Simulation summary

When Au3Ag4Sn2 (C2/m) is calculated with PET-OMAD-S (machine-learned potential) (remark: without LO-TO splitting), the top optical phonon is 137 cm⁻¹.